Simulation summary

When the (001) surface of MgY2F8 [C2/m] (12.9 Å film) is calculated with r²SCAN+D3(BJ)+SOC (remark: doubtful: it includes the strain energy of another functional's geometry), the surface energy σ is 0.91 J m-2.
We ran r²SCAN+rVV10 on a (100)-oriented surface of tetragonal Fr2VOF5 [I4mm] (9.5 Å thick layer) and found that its electron affinity (EA) is 4.62 eV.
We ran MGGAC on a (100)-oriented surface of tetragonal LaIrAl3 [I4mm] (10.7 Å thick layer) and found that its density of states within about 0.2 eV of the Fermi energy is 0.671 states/eV per atom.
We ran PET-OMat-S (machine-learned potential) on a neutral vacant Ti site (Va_Ti) (next to 3 Cu and 5 Ru) in rhombohedral Ti2Ta2Ru3Cu [R3m] (relative to the pure elements, supercell of 32 atoms) and found that its defect formation energy is 1.80 eV.